Zn3O2 (#156) by r2SCAN meta-GGA => net magnetic moment μ 0.00 μB per atom
Cr2Cu5Ga3 (#47) by r2SCAN meta-GGA => maximum local magnetic moment 3.19 μ_B, μ_0M 0.00 T, absolute DOS spin polarization at E_F 0.00 %, energy of the lowest non-ferromagnetic order relative to the ferromagnetic state -163 meV per magnetic atom
Ca2OSe (#129) by r2SCAN meta-GGA => heat of formation -2.63 eV atom⁻¹
Heusler Co2VAl by r2SCAN meta-GGA => bulk modulus B_0 206 GPa
K2Ba3Fe8Co2As10 (#12) by r2SCAN meta-GGA => maximum local magnetic moment 2.91 μ_B, μ_0M 0.00 T, absolute DOS spin polarization at E_F 0.00 %
LaYO3 (#148) by r2SCAN meta-GGA => bulk modulus B_0 125 GPa
Ta3Bi5 (#11) by r²SCAN+rVV10 => mean atomic volume 28.6 Å³ per atom
Th5Pt4Cd (#83) by the RPA on the bulk modulus (on r²SCAN's orbitals) => bulk modulus K calculated within the RPA 131 GPa
Mn2B (#180) by r2SCAN meta-GGA => heat of formation -0.28 eV atom⁻¹ [expt.: Mn2B (tetragonal, I4/mcm): formation enthalpy -91.6 kJ/mol (298 K)]
(110) MnS2 surface (#58) by r²SCAN+rVV10 => surface formation energy 0.44 J m-2
La2Dy2Mg2InAl (#115) by r2SCAN meta-GGA => rigidity modulus 29 GPa, Young's modulus 74 GPa
MnZn2 (#191) by r2SCAN meta-GGA => net magnetic moment μ 0.00 μB per atom
MoOCl3 (#113) by r²SCAN+U+rVV10 => bulk modulus B_0 17 GPa
Sm4Lu2O9 (#12) by r²SCANh => heat of formation -3.79 eV atom⁻¹
NiPd5Hg4 (#123) by r2SCAN meta-GGA (remark: the magnetic order is undecided) => maximum local magnetic moment 0.96 μ_B, μ_0M 0.07 T, absolute DOS spin polarization at E_F 34 %, energy of the lowest non-ferromagnetic order relative to the ferromagnetic state 3 meV per magnetic atom
TmB18C3 (#44) by r2SCAN meta-GGA => mean atomic volume 7.7 Å³ per atom
GaAlTeS (#160) by r²SCAN+rVV10 => mass density 4.11 g/cm^3, energy relative to competing phases 104 meV atom⁻¹, atomization energy per atom 3.72 eV atom⁻¹
MgTiCl4 (#13) by r²SCAN+rVV10 => mass density 2.67 g/cm^3, atomization energy per atom 4.01 eV atom⁻¹
KCaGd2Y3O5Br2Cl4 (Cm) by HSE06 hybrid DFT => maximum local magnetic moment 6.89 μ_B, μ_0M 0.00 T, energy of the lowest non-ferromagnetic order relative to the ferromagnetic state -23 meV per magnetic atom
Sc2GaN3 (Imm2) by r2SCAN meta-GGA => mean atomic volume 11.6 Å³ per atom
Cd3Cr9TeS15 (P1) by r2SCAN meta-GGA => heat of formation -0.95 eV atom⁻¹
Sr3Nb2CS4 (#15) by r²SCAN+rVV10 (remark: the magnetic order is undecided) => net magnetic moment μ 0.00 μB per atom
LaCo4Al (#65) by r2SCAN meta-GGA => maximum local magnetic moment 1.84 μ_B, μ_0M 0.00 T, absolute DOS spin polarization at E_F 0.00 %, energy of the lowest non-ferromagnetic order relative to the ferromagnetic state -30 meV per magnetic atom
MnFe3In3RhO12 (#194) by r²SCAN+U => calculated bandgap 1.10 eV